Crystal & Theory & Remark & 0 K thermochemical threshold energy [eV] \\
\hline
CF + Cl⁺ + 2e⁻ channel in the electron ionization of gas-phase CFCl & PBE0-D3(BJ)//ωB97X-D3(BJ) & - & 16.43 \\
the gas-phase dissociative ionization e⁻ + YH2(OH) → YH2 + OH⁺ + 2 e⁻ & B2GP-PLYP-D3(BJ)//ωB97X-D3(BJ) & not checked against measurements & 18.56 \\